Computed values

Within r2SCAN+rVV10, La on Mo's site in 2H-MoTe2 (P63/mmc) is found to have a closest lanthanum–tellurium distance, charge state -2 of 2.99 Å and a distance of the La atom from the lattice site, charge -2 of 0.01 Å.